When HfP2Se7 (C2) is calculated with r2SCAN+rVV10, the formation energy is -0.5 eV/atom. We ran r²SCAN on CoMn3ZrSc (Cm, No. 8) and found that its formation energy is -0.2 eV/atom. We ran r2SCAN+rVV10 on AuBiOF2 (P2_1/m, No. 11) (ISPIN = 1) and found that its formation energy is -1.5 eV/atom. When Ca2Al5F19 (C2/m) is calculated with r²SCAN, the formation energy is -3.9 eV/atom. We ran r2SCAN+rVV10 on Sn2GaSb (R3m, No. 160) and found that its formation energy is -0.1 eV/atom. We ran r2SCAN+rVV10 on CrSeI (I4_1md, No. 109) and found that its formation energy is -0.7 eV/atom. When Pd2SeS (Ama2) is calculated with r2SCAN+rVV10, the formation energy is -0.4 eV/atom. When Mg3O2Se (Cmc21) is calculated with r2SCAN+rVV10, the formation energy is -2.4 eV/atom.